{"compound": "RbScO2(110) surface", "space_group": "#122", "system": "6.3 Å thick", "method": "HISS", "computed band gap [eV]": 4.46}
{"compound": "Y8RuCu2", "space_group": "#12", "method": "WC", "density of states within about 0.4 eV of the Fermi level [states/eV per atom]": 0.883}
{"compound": "MgPd5Ga2", "space_group": "I4/mmm", "system": "neutral Mg-on-Ga antisite, 32-atom cell", "method": "DFT (r2SCAN)", "density of states within about 0.4 eV of the Fermi level [states/eV per atom]": 0.266}
{"compound": "MoNi2Si3(11-20) surface", "space_group": "#160", "system": "3.7 Å thick", "method": "hybrid DFT (HSE06)", "computed band gap [eV]": 0.00}
{"compound": "TaFeSi", "space_group": "#62", "system": "Mo(Ta) defect, 1 of 8 replaced", "method": "r2SCAN+SOC", "density of states within about 0.4 eV of the Fermi level [states/eV per atom]": 0.628}
{"compound": "Cu3Ge", "space_group": "P63/mmc", "system": "Li substituting for Cu, 1 in 18", "method": "DFT (r2SCAN)", "lattice constant a [Å]": 5.241, "lattice constant c [Å]": 4.172, "mean distance from the doped site to its 12 nearest neighbours [Å]": 2.601, "change in volume per atom [%]": 0.130}
{"compound": "SrTiSi2O7", "space_group": "Cmcm", "system": "Fe substituting for Si, 1 in 8", "method": "WC", "remark": "doubtful: it includes the strain energy of another functional's geometry", "substitution energy [eV]": 5.92}
{"compound": "Pd3Se2", "space_group": "#155", "system": "neutral V(Se) defect, 45-atom cell, Pd-rich growth conditions", "method": "r2SCAN+SOC", "remark": "doubtful: it includes the strain energy of another functional's geometry", "formation energy [eV]": 1.96}
{"compound": "Sc3Ir2Cu", "space_group": "#123", "system": "neutral Sc(Ir) defect, 24 atoms/cell", "method": "optB88-vdW", "density of states within about 0.4 eV of the Fermi level [states/eV per atom]": 0.664}
{"compound": "Co2NiAgAl4", "space_group": "#65", "method": "PET-OMat-S (machine-learned potential)", "formation energy [eV/atom]": -0.45}
{"compound": "perite PbBiO2Cl(110) surface", "system": "10.2 Å thick", "method": "DFT (r2SCAN)", "surface energy [J/m2]": 0.43}
{"compound": "Ba5Se4Te(100) surface", "space_group": "#71", "system": "7.0 Å thick", "method": "DFT-PBEsol", "ionization potential [eV]": 3.58}